First-principles data

* zinc-blende InP (F-43m), Ga on P's site, charge +3, spin 1/2, about Cs symmetry, nucleus: In with 4 P at 2.53 to 2.63 Å, 3.66 Å from the atom with the most spin, mean of 2 alike: HSE06 hybrid DFT (remark: this charge is never the stable one) net spin on the atom (in its Voronoi cell) 0.003 electrons, net s spin on the atom (in its PAW sphere) 0.001 electrons, net p spin on the atom (in its PAW sphere) 0.001 electrons
* beta-Ga₂O₃ (No. 12), complex of a beryllium dopant on a gallium site and a zirconium dopant on a gallium site, charge +1, spin 1/2, on the Ga site with 4 O at a mean 1.84 Å and the Ga site with 6 O at a mean 2.00 Å, about C1 symmetry, nucleus: Ga with 6 O at 1.91 to 2.11 Å, 2.11 Å from the atom with the most spin: r²SCAN on HSE06 geometries quadrupole coupling eQVzz/h of ⁶⁹Ga 21.2 MHz, net spin on the atom (in its Voronoi cell) -0.007 electrons
* HfZrO4 (Pc), La on Zr's site next to W on Hf's site, polar orthorhombic phase, Hf and Zr in alternate (001) planes, charge -1, spin 1, about C1 symmetry, nucleus: O with 1 W at 2.06 Å, 2 Zr at 2.14 to 2.25 Å and 1 Hf at 2.26 Å, 2.06 Å from the atom with the most spin: r²SCAN on HSE06 geometries (remark: in a test radical the isotropic part was over 25% off the all-electron value) isotropic ¹⁷O hyperfine coupling a -3.18 MHz, axial ¹⁷O hyperfine coupling b (A∥ = a + 2b) 2.60 MHz
* δ-ZnCl₂(100) surface, ligand transfer Cl* + Sn(acac)2 → acac* + SnCl(acac), which hands acac to a top Zn atom (originally bonded to 4 Cl), surface unit cell of 1.82 nm²: r²SCAN+rVV10 (remark: this method missed its lab check on barriers; a lower path may exist; no saddle was found) activation barrier (from the adsorbed state) 1.09 eV
* amorphous Ga-Zn oxide (Ga:Zn = 1:2), Ga atom (bonded to 4 O; 2.80 Å from the defect) at interstitial H (charge -1; as a hydroxyl; nearest metals Ga at 2.4 Å, Ga at 2.5 Å, Zn at 2.8 Å, Ga at 2.8 Å and Zn at 3.3 Å): r2SCAN meta-GGA (remark: not checked against measurements; a learned potential made the glass; it may ionize in a larger cell; metals trap two of the electrons, and in HSE06 such forms are almost never as stable as charge +1; includes a lasting rearrangement of the glass; without the cell's charged background, about 0.2 eV higher per unit of positive charge; with the core hole its sign may differ) initial-state Ga 1s binding-energy shift (relative to its element's mean in the defect-free film) -0.11 eV, initial-state Ga 1s binding-energy shift (relative to the same atom without the defect) 0.16 eV
* bare rutile SnO2(110), surface O atom (bonded to 2 Sn, and to Mo of the adsorbate; 0.2 Å above the adsorbate-free surface's top heavy atom) beside reacted MoF6 (split into F5Mo (on O and Sn) and F (on Sn)), coverage 0.78 per nm²: PBEsol ΔSCF on r²SCAN+rVV10 geometries (remark: its lab check passed, but had no case like this; other products may be lower; less sure, as electrons probably drifted into a level that the hole pulls down) core-level O 1s binding energy (from the vacuum level of the adsorbate-free surface, calibrated to one measured line) 538.09 eV, core-level O 1s binding-energy shift (relative to the substrate's own line) 1.26 eV
* diffusion of the Si self-interstitial along the Σ5 (310)[001] symmetric tilt grain boundary in fluorite CoSi2: DFT (PBEsol) (remark: not checked against measurements; the defect's lowest form includes an antisite, and might come apart; a path might leave an antisite behind) migration barrier (along [001]) 1.46 eV
* the reaction Hf(N(CH3)2)4(NH2)* → Hf(N(CH3)2)4* + NH2* on Hf/N-terminated HfN(100): r²SCAN+rVV10//rev-vdW-DF2 (remark: this method puts whole depositions too far uphill) reaction energy (each species adsorbed separately) 0.74 eV
* a Si vacancy near the interface of HfSiO4 on Si(001), 8.6 Å into the Si from interface 1, the upper (001) face of Si against HfSiO4, at a site bonded to 4 Si: TASK (remark: one site in one model; the defect moves or rebonds away from this site; not converged with the cell's size; the same calculation in HSE06 missed its lab check) transition level above valence band of Si (0/-1) 0.49 eV, transition level above valence band of Si (-1/-2) 0.86 eV
* reaction RhCp(CO)2* → Rh(CO)2* + (Cp)* on Rh(211) precovered with 11.2 H per nm², 1.78 nm² surface supercell: RPBE//rev-vdW-DF2 (remark: only an estimate, as no saddle converged) energy of the transition state relative to the gas-phase reactant -0.75 eV
* amorphous oxide with a metal composition of In:Ga:Zn = 5:1:3, Zn atom (neighbours O at 1.87, 1.87 and 1.98 Å; nearest metal In at 3.12 Å; 2.34 Å from the defect) at an O vacancy (charge +2; the missing O was bonded to 1 In and 3 Zn; nearest metals Zn at 2.2 Å, In at 2.2 Å, Zn at 2.3 Å, Zn at 2.3 Å and In at 2.8 Å): r²SCAN ΔSCF (remark: not checked against measurements; a learned potential made the glass; without the cell's charged background, about 0.2 eV higher per unit of positive charge) core-level Zn 2p binding-energy shift (relative to its element's mean in the defect-free film) 0.66 eV
* GeTe (No. 160), polar rhombohedral structure, in compression along [2-1-10], other stresses relaxed: r2SCAN meta-GGA (remark: past the first instability in r2SCAN) transverse strain (along [01-10], at 14% compressive strain) 9.1 %, transverse strain (along [01-10], at 16% compressive strain) 10.1 %, transverse strain (along [01-10], at 18% compressive strain) 10.6 %, transverse strain (along [01-10], at 19% compressive strain) 10.2 %, transverse strain (along [01-10], at 19.5% compressive strain) 10.1 %, transverse strain (along [01-10], at 20% compressive strain) 9.9 %
* bare Ru(0001), C atom (in C6H7; bonded to H and 2 C, and to Ru of the surface; one of 4 alike) of reacted Pt(MeCp)Me3 (split into C2H6Pt (on Ru), C6H7 (on Ru) and CH3 (on Ru)), coverage 0.99 per nm²: PBEsol ΔSCF on r²SCAN+rVV10 geometries (remark: not checked against measurements; other products may be lower) core-level C 1s binding-energy shift (relative to C bonded to H, 2 C and Pt in gaseous Pt(MeCp)Me3, a mean over 4 such atoms, after adding the adsorbate-free surface's work function) -0.93 eV
* amorphous InGaZnO₄ surface bearing 6.9 OH groups per nm², reaction O-H* + O-Zr(NEtMe)3* → (O)2Zr(NEtMe)2* + HNEtMe (later ligand exchange; following O-H* + Zr(NEtMe)4 → O-Zr(NEtMe)3* + HNEtMe; the grafted Zr is bonded to one O and one OH of the surface), surface cell area 1.16 nm²: RPBE//r²SCAN+rVV10 (remark: r2SCAN+rVV10 missed its lab check on barriers; a higher saddle may lie on the way; may be largely strain; one patch of a glass that a learned potential made; other bonds change too; the forward barrier counts from a state in which a bond has already changed; the saddle covers only a later part of the step; the saddle may be that of another motion) overall barrier (largest rise from any state to a later one, desorption included) 0.16 eV
* O vacancy with 2 N in place of 2 O beside it near the interface of amorphous SiO₂ on amorphous InGaZnO₄, a-InGaZnO₄ side of interface 1, d = 6.4 Å: TASK (remark: one site in one model; the defect moves or rebonds away from this site; a nearby site is lower; a lower state of another sort isn't counted; includes a wider rearrangement of the stack; an unsure charge correction; the same calculation in HSE06 missed its lab check) transition level above valence band of amorphous InGaZnO4 (+6/0) 1.18 eV, transition level above valence band of amorphous InGaZnO4 (+5/0) 1.13 eV
* a-As₂Se₃, one NO molecule, energetically preferred site in one glass model, centered 2.76 Å from the nearest atom of the unperturbed network, closest approach N–Se at 2.90 Å, guest at rest: r²SCAN+rVV10 (remark: a learned potential made the glass; the search can miss sites where the gas takes an electron or reacts) harmonic wavenumber of the guest with the glass held still (highest mode) 1820 cm-1, harmonic wavenumber of the guest with the glass held still (2nd highest mode) 230 cm-1, harmonic wavenumber of the guest with the glass held still (3rd highest mode) 180 cm-1, harmonic wavenumber of the guest with the glass held still (4th highest mode) 150 cm-1, harmonic wavenumber of the guest with the glass held still (5th highest mode) 90 cm-1, harmonic wavenumber of the guest with the glass held still (6th highest mode) 60 cm-1